DFT results

An O atom (neighbours Ga at 1.87 Å (which has 4 O), Ga at 1.88 Å (5 O), Ga at 1.98 Å (4 O); 2.66 Å from the defect) at interstitial H (charge -1; as H on metal; nearest metals Ga at 1.5 Å, Ga at 2.4 Å, Ga at 2.6 Å, Ga at 3.0 Å and Ga at 3.1 Å) in Ga-Zn-O in the amorphous phase (Ga:Zn at. ratio 5:1) was studied in HSE06 on r2SCAN geometries (remark: such values missed their lab check; a learned potential made the glass; usually not the lowest form at this charge), where its ¹⁷O quadrupole coupling constant (C_Q) equals 3.83 MHz and its η (EFG) equals 0.50.
An O atom (bonded to 1 In and 3 Zn; 3.38 Å from the defect) at an O vacancy (charge +2; the missing O was bonded to 1 In and 2 Zn; nearest metals In at 2.2 Å, Zn at 2.7 Å, Zn at 2.8 Å, Zn at 2.8 Å and Zn at 3.0 Å) in amorphous In-Ga-Zn oxide (In:Ga:Zn = 5:1:6) was studied in HSE06 on r2SCAN geometries (remark: such values missed their lab check; a learned potential made the glass; includes a lasting rearrangement of the glass), where its ¹⁷O quadrupole coupling constant (C_Q) equals 2.14 MHz.
An O atom (bonded to 1 In, 1 Ga and 1 Zn; 2.65 Å from the defect) at an O vacancy with one H 2.3 Å away (charge -1; as H on metal; the missing O was bonded to 2 In and 1 Zn; the metals nearest to the vacant site are In at 1.6 Å, In at 1.8 Å, Zn at 2.3 Å, Zn at 2.8 Å and Zn at 3.3 Å) in amorphous InGaZnO_x (In/Ga/Zn molar ratio 2/1/2) was studied in LAK on r2SCAN geometries (remark: such values missed their lab check; a learned potential made the glass; metals trap two of the electrons, and in HSE06 such forms are almost never as stable as charge +1), where its ¹⁷O quadrupole coupling constant (C_Q) equals 4.07 MHz.
Within r2SCAN, an O atom (bonded to 1 In and 3 Ga; 3.23 Å from the defect) at interstitial H (charge +1; as a hydroxyl; nearest metals In at 2.6 Å, Ga at 2.6 Å, Ga at 2.7 Å, In at 2.9 Å and In at 2.9 Å) in In-Ga-O in the amorphous phase (In:Ga at. ratio 3:1) (remark: such values missed their lab check; a learned potential made the glass; the sign means little, as η is near 1) is found to have a ¹⁷O quadrupole coupling constant (C_Q) of -2.14 MHz and a η (EFG) of 1.
An O atom (bonded to 3 Ga; 2.38 Å from the defect) at interstitial H (charge -1; as H on metal; nearest metals Ga at 1.5 Å, Ga at 2.2 Å, Ga at 2.7 Å, Ga at 2.8 Å and Ga at 2.9 Å) in am-Ga2O3 was studied in r2SCAN (remark: such values missed their lab check; a learned potential made the glass; usually not the lowest form at this charge), where its ¹⁷O quadrupole coupling constant (C_Q) equals 6.33 MHz and its η (EFG) equals 0.61.
Within HSE06 on r2SCAN geometries, an O atom (bonded to 3 Ga; 2.99 Å from the defect) at an O vacancy (charge 0; the missing O was bonded to 3 Ga; nearest metals Ga at 1.4 Å, Ga at 1.5 Å, Ga at 2.8 Å, Ga at 3.4 Å and Ga at 3.6 Å) in Ga-Zn-O in the amorphous phase (Ga:Zn at. ratio 2:1) (remark: such values missed their lab check; a learned potential made the glass; includes a lasting rearrangement of the glass) is found to have a ¹⁷O quadrupole coupling constant (C_Q) of 6.76 MHz.
Within r2SCAN with semicore states, an O atom (bonded to 1 Ga and 2 Zn at 1.81 to 2.03 Å) in Ga-Zn-O in the amorphous phase (Ga:Zn at. ratio 1:1) (sample 3, generated by quenching, no defect introduced) (remark: such values missed their lab check; a learned potential made the glass) is found to have a ¹⁷O quadrupole coupling constant (C_Q) of 4.44 MHz.
Within LAK on r2SCAN geometries, an O atom (bonded to 4 In; 3.85 Å from the defect) at interstitial H (charge +1; as a hydroxyl; nearest metals In at 2.6 Å, In at 2.6 Å, Zn at 2.7 Å, In at 2.8 Å and In at 3.3 Å) in amorphous InGaZnO_x (In/Ga/Zn molar ratio 10/1/1) (remark: such values missed their lab check; a learned potential made the glass) is found to have a ¹⁷O quadrupole coupling constant (C_Q) of -2.20 MHz.
An O atom (bonded to 2 In and 1 Zn at 1.82 to 2.07 Å) in amorphous InGaZnO_x (In/Ga/Zn molar ratio 3/1/1) (sample 6, generated by quenching, no defect introduced) was studied in r2SCAN with semicore states (remark: such values missed their lab check; a learned potential made the glass), where its ¹⁷O quadrupole coupling constant (C_Q) equals 4.17 MHz.
Within LAK on r2SCAN geometries, an O atom (bonded to 1 In and 2 Ga; 2.74 Å from the defect) at an O vacancy holding two H (charge 0; as two H on metals; the missing O was bonded to 2 Ga; nearest metals Ga at 1.7 Å, Ga at 1.9 Å, Ga at 2.6 Å, In at 3.4 Å and In at 3.5 Å) in In-Ga-O in the amorphous phase (In:Ga at. ratio 1:2) (remark: such values missed their lab check; a learned potential made the glass; includes a lasting rearrangement of the glass) is found to have a ¹⁷O quadrupole coupling constant (C_Q) of 5.13 MHz.
An O atom (bonded to 2 Ga and 1 Zn at 1.81 to 1.98 Å) in amorphous InGaZnO_x (In/Ga/Zn molar ratio 2/3/1) (sample 6, generated by quenching, no defect introduced) was studied in r2SCAN with semicore states (remark: such values missed their lab check; a learned potential made the glass), where its ¹⁷O quadrupole coupling constant (C_Q) equals 4.58 MHz.
An O atom (bonded to 2 In and 2 Zn; 2.84 Å from the defect) at interstitial H (charge +1; as a hydroxyl; nearest metals Zn at 2.3 Å, In at 2.4 Å, Ga at 2.6 Å, In at 2.6 Å and Ga at 2.8 Å) in amorphous In-Ga-Zn oxide (In:Ga:Zn = 1:2:1) was studied in r2SCAN (remark: such values missed their lab check; a learned potential made the glass), where its ¹⁷O quadrupole coupling constant (C_Q) equals -2.10 MHz and its η (EFG) equals 0.73.
Within LAK on r2SCAN geometries, an O atom (bonded to 3 In and 1 Zn at 2.11 to 2.16 Å) in In-Zn-O in the amorphous phase (In:Zn at. ratio 2:1) (sample 3, generated by quenching, no defect introduced) (remark: such values missed their lab check; a learned potential made the glass) is found to have a ¹⁷O quadrupole coupling constant (C_Q) of -2.14 MHz.
Within r2SCAN with semicore states, an O atom (bonded to 1 In and 2 Ga at 1.83 to 2.24 Å) in amorphous InGaZnO_x (In/Ga/Zn molar ratio 3/2/1) (sample 8, generated by quenching, no defect introduced) (remark: such values missed their lab check; a learned potential made the glass) is found to have a ¹⁷O quadrupole coupling constant (C_Q) of 4.77 MHz.
An O atom (bonded to 4 In at 2.07 to 2.44 Å) in amorphous In-Ga oxide (In:Ga = 2:1) (defect-free, quenched sample 8) was studied in r2SCAN with semicore states (remark: such values missed their lab check; a learned potential made the glass), where its ¹⁷O quadrupole coupling constant (C_Q) equals -0.81 MHz.
An O atom (bonded to 3 In and 1 Zn; 3.68 Å from the defect) at interstitial H (charge -1; as a hydroxyl; nearest metals In at 2.6 Å, In at 2.8 Å, In at 2.8 Å, In at 2.8 Å and In at 2.8 Å) in In-Zn-O in the amorphous phase (In:Zn at. ratio 5:1) was studied in r2SCAN (remark: such values missed their lab check; a learned potential made the glass; it may ionize in a larger cell; metals trap two of the electrons, and in HSE06 such forms are almost never as stable as charge +1; includes a lasting rearrangement of the glass), where its ¹⁷O quadrupole coupling constant (C_Q) equals -2.40 MHz and its η (EFG) equals 0.88.
An O atom (bonded to 3 In at 2.10 to 2.23 Å) in am-In2O3 (sample 7, generated by quenching, no defect introduced) was studied in r2SCAN with semicore states (remark: such values missed their lab check; a learned potential made the glass), where its ¹⁷O quadrupole coupling constant (C_Q) equals 5.11 MHz.
An O atom (bonded to 2 In and 1 Zn; 3.59 Å from the defect) at an O vacancy with one H 4.1 Å away (charge +1; as H on metal; the missing O was bonded to 2 Ga and 1 Zn; the metals nearest to the vacant site are Zn at 2.0 Å, Ga at 2.5 Å, Ga at 3.3 Å, In at 3.6 Å and In at 3.7 Å) in amorphous InGaZnO4 with a low mass density of 4.75 g cm⁻³ was studied in r2SCAN (remark: such values missed their lab check; a learned potential made the glass; includes a lasting rearrangement of the glass), where its ¹⁷O quadrupole coupling constant (C_Q) equals 5.49 MHz and its η (EFG) equals 0.57.
An O atom (bonded to 4 Zn; 2.55 Å from the defect) at an O vacancy (charge +2; the missing O was bonded to 1 In and 3 Zn; nearest metals Zn at 1.9 Å, Zn at 2.3 Å, In at 2.3 Å, Zn at 2.6 Å and Zn at 2.9 Å) in amorphous In-Zn oxide (In:Zn = 1:2) was studied in r2SCAN (remark: such values missed their lab check; a learned potential made the glass), where its ¹⁷O quadrupole coupling constant (C_Q) equals 3.30 MHz and its η (EFG) equals 0.16.
An O atom (bonded to 1 In and 3 Zn; 3.33 Å from the defect) at two interstitial H from a split H2 (charge 0; as one H on metal and a hydroxyl; the metals nearest to either H are Zn at 1.6 Å, Zn at 1.7 Å, Zn at 2.5 Å, Zn at 2.5 Å and In at 2.7 Å) in In-Zn-O in the amorphous phase (In:Zn at. ratio 1:3) was studied in r2SCAN (remark: such values missed their lab check; a learned potential made the glass; includes a lasting rearrangement of the glass), where its ¹⁷O quadrupole coupling constant (C_Q) equals 2.97 MHz and its η (EFG) equals 0.19.
Within r2SCAN, an O atom (bonded to 1 In and 2 Ga; 2.67 Å from the defect) at interstitial H (charge +1; as a hydroxyl; nearest metals Ga at 2.2 Å, Ga at 2.5 Å, In at 2.6 Å, Ga at 2.8 Å and Ga at 3.0 Å) in In-Ga-O in the amorphous phase (In:Ga at. ratio 1:5) (remark: such values missed their lab check; a learned potential made the glass) is found to have a ¹⁷O quadrupole coupling constant (C_Q) of 4.46 MHz and a η (EFG) of 0.55.
An O atom (bonded to 1 Ga and 3 Zn; 3.27 Å from the defect) at interstitial H (charge -1; as H on metal; nearest metals Zn at 1.6 Å, Zn at 1.7 Å, Zn at 2.9 Å, Zn at 3.1 Å and Zn at 3.2 Å) in amorphous InGaZnO_x (In/Ga/Zn molar ratio 1/3/6) was studied in HSE06 on r2SCAN geometries (remark: such values missed their lab check; a learned potential made the glass; usually not the lowest form at this charge; includes a lasting rearrangement of the glass), where its ¹⁷O quadrupole coupling constant (C_Q) equals -1.89 MHz.
An O atom (neighbours Ga at 1.86 Å (which has 4 O), Ga at 1.89 Å (4 O), Ga at 2.06 Å (4 O); H at 2.28 Å; 2.28 Å from the defect) at interstitial H (charge -1; as H on metal; nearest metals Ga at 1.7 Å, Ga at 1.8 Å, Ga at 2.6 Å, Zn at 2.7 Å and In at 3.1 Å) in amorphous InGaZnO_x (In/Ga/Zn molar ratio 1/4/1) was studied in LAK on r2SCAN geometries (remark: such values missed their lab check; a learned potential made the glass; usually not the lowest form at this charge), where its ¹⁷O quadrupole coupling constant (C_Q) equals 5.14 MHz and its η (EFG) equals 0.34.
Within HSE06 on r2SCAN geometries, an O atom (bonded to 2 In and 2 Zn; 2.96 Å from the defect) at interstitial H (charge +1; as a hydroxyl; nearest metals Zn at 2.2 Å, Zn at 2.3 Å, Zn at 2.4 Å, Zn at 2.5 Å and Zn at 2.6 Å) in In-Zn-O in the amorphous phase (In:Zn at. ratio 1:5) (remark: such values missed their lab check; a learned potential made the glass) is found to have a ¹⁷O quadrupole coupling constant (C_Q) of 2.17 MHz.